Formula & experiment & Method & Remark & Result \\
\hline
P4/mmm FePt(001) on P-43m Cu3TaSe4(110) & - & r2SCAN+rVV10 & - & shortest nearest-neighbour distance across the interface 2.44 Å \\
Hf$_{0.7}$Mg$_{0.3}$O$_{1.7}$/4H-SiC gate stack & - & r2SCAN & a learned potential made the glass & density of the dielectric 8.001 g/cm3; insulator's high-frequency relative permittivity ε$_∞$ 3.912 \\
film of orthorhombic CsS(011) on orthorhombic Ca$_2$SiO$_4$(010) & - & r2SCAN+rVV10 with HSE06 band edges & - & valence band lineup (CsS measured from Ca$_2$SiO$_4$) 2.03 eV; conduction band lineup (CsS measured from Ca$_2$SiO$_4$) -1.19 eV \\
MnP-structured NiGe(111)–Au(001) interface & - & r2SCAN+rVV10 & - & interface separation energy 2.26 J/m2; adhesion work (no more than twice the surface energy of the metal) 2.26 J/m2; interfacial distance 1.88 Å \\
P6/mmm YSi2(10-11) on Pnma IrGe(101) & - & r2SCAN+rVV10 & - & work of separation per unit area 2.53 J/m2; shortest nearest-neighbour distance across the interface 2.33 Å; work function of YSi$_2$ minus that of IrGe -0.88 eV \\
P6/mmm HfB2(0001) on Fm-3m Pt(111) & - & r2SCAN+rVV10 & - & work of separation per unit area 6.40 J/m2; shortest nearest-neighbour distance across the interface 2.56 Å; work function of HfB$_2$ minus that of Pt -1.05 eV \\
crystalline V3ZrN4 on amorphous HfO2 with 7 O/nm² between them & - & r2SCAN & a learned potential made the glass; this method failed its lab check & Φ$_m$,eff 5.224 eV \\
film of tetragonal InGaP$_2$(112) [zincblende (110)] on monoclinic La$_2$Si$_2$O$_7$(011) & - & r2SCAN+rVV10 with HSE06 band edges & - & valence band lineup (InGaP$_2$ measured from La$_2$Si$_2$O$_7$) 1.90 eV; conduction band lineup (InGaP$_2$ measured from La$_2$Si$_2$O$_7$) -3.27 eV \\
largely disordered Pt3Lu on amorphous HfO2 with 4.5 O/nm² between them & - & r2SCAN with HSE06 band edges & a learned potential made the glass; doubtful & Φ$_{Bp}$ 2.89 eV \\
B$_{0.7}$Si$_{0.3}$O$_{1.65}$/4H-SiC gate stack & - & dielectric-dependent PBE0 & a learned potential made the glass & calculated insulator band gap 10.208 eV \\
trigonal Si$_3$N$_4$(10$\bar{1}$0)/hexagonal WS$_2$(0001) & - & r2SCAN+rVV10 & - & work of separation per unit area 0.63 J/m2; shortest nearest-neighbour distance across the interface 2.33 Å; interface dipole barrier 1.03 eV \\
cubic GaP(110) covered by bcc Mo(110) & Mo on GaP: Schottky barrier for electrons = 1.13 eV (300 K, n-type) & r2SCAN+rVV10 with HSE06 band edges & this method failed a lab check: a barrier's change between two metals on one substrate & Φ$_{Bn}$ 0.96 eV; Φ$_{Bp}$ 1.26 eV \\
M'-GdTaO$_4$(001) covered by TaN(10$\bar{1}$1) [P$\bar{6}$2m] & - & r2SCAN+rVV10 with HSE06 band edges & this method failed a lab check: a barrier's change between two metals on one substrate; 4f levels left out & Φ$_{Bn}$ 1.22 eV; Φ$_{Bp}$ 4.39 eV \\
HfO$_2$–crystalline VN interface, with 7 O/nm² at the interface & - & r2SCAN with HSE06 band edges & a learned potential made the glass; doubtful & Φ$_{Bp}$ 3.846 eV \\
tetragonal MoSi$_2$(001)/cubic Rb$_2$PbCl$_6$(100) & - & r2SCAN+rVV10 & this method failed a lab check: work of separation & work of separation per unit area 0.48 J/m2 \\
fcc Pd(111)/monoclinic GaTe(20$\bar{1}$) & - & r2SCAN+rVV10 & - & shortest nearest-neighbour distance across the interface 2.57 Å; interface dipole barrier 1.02 eV \\
HfO$_2$–largely disordered Ca$_3$Ru interface, with 4.5 O/nm² at the interface & - & r2SCAN & a learned potential made the glass; this method failed its lab check & Φ$_m$,eff 3.458 eV \\
fcc Ni(100)/tetragonal BaWO$_4$(001) & - & r2SCAN+rVV10 & - & shortest nearest-neighbour distance across the interface 2.04 Å; interface dipole barrier 1.49 eV \\
SrZrO3/BaHf0.75Sn0.25O3 on BaHf0.75Sn0.25O3(001) & - & a dielectric-dependent hybrid with spin–orbit coupling & this method failed a lab check: barrier for electrons & conduction band lineup (BaHf$_{0.75}$Sn$_{0.25}$O$_3$ measured from SrZrO$_3$) 0.210 eV \\
AlSb(001) with a CoSi$_2$ overlayer & - & r2SCAN with HSE06 band edges & this method failed a lab check: a barrier's change between two contacts on one III–V crystal; this method failed a lab check: a barrier's change between two nitrides or other such compounds on Si or Ge & Φ$_{Bn}$ 1.02 eV; Φ$_{Bp}$ 0.55 eV \\
orthorhombic SrHfO$_3$(001)/1L WSe$_2$ & - & r2SCAN+rVV10 & this method missed its lab check & bulk-crystal DC dielectric constant of the film material in the thickness direction 25.9; bulk-crystal electronic permittivity of the film material in the film's out-of-plane direction 4.13 \\
film of CsCl-type TlCl(110) on wurtzite-derived Mg$_2$PN$_3$(100) & - & r2SCAN+rVV10 with HSE06 band edges & - & valence band lineup (TlCl measured from Mg$_2$PN$_3$) -0.94 eV; conduction band lineup (TlCl measured from Mg$_2$PN$_3$) -3.82 eV \\
film of cubic InP(110) on cubic ZnSe(110) & - & r2SCAN+rVV10 & - & valence band lineup (InP measured from ZnSe) 0.49 eV \\
AlAs/AlAs$_{1-x}$Sb$_x$ (x = 0.375) on AlAs$_{0.625}$Sb$_{0.375}$(001) & - & HSE06 with spin–orbit coupling & - & conduction band lineup (AlAs$_{0.625}$Sb$_{0.375}$ measured from AlAs) 0.219 eV; valence band lineup (AlAs measured from AlAs$_{0.625}$Sb$_{0.375}$) -0.349 eV; calculated E$_g$(AlAs) 1.689 eV; calculated E$_g$(AlAs$_{0.625}$Sb$_{0.375}$) 1.559 eV \\